{"compound": "(101)-oriented alpha-cristobalite SiO2 with 4.9 Q3 Si-OH surface sites per nm²", "system": "band of the torsion of OH bonded to B (mixed with the skeletal bend at B bonded to three O; the lower in wavenumber of 2 such; 2 modes per cell) at the reacting site before the step B-O-H* + Hf(NMe2)4 → B-O-Hf(NMe2)3* + HNMe2 (earlier: BCl3 binds at O-H and loses Cl as HCl, then H2O replaces the grafted group's Cl with OH, releasing HCl (twice)), 1.6 nm² supercell", "method": "GGA-PBEsol", "remark": "not checked against measurements; less sure, as it couples to atoms that were held; rough, from few k-points", "infrared intensity (per cell, summed over both in-plane directions) [km/mol]": 79}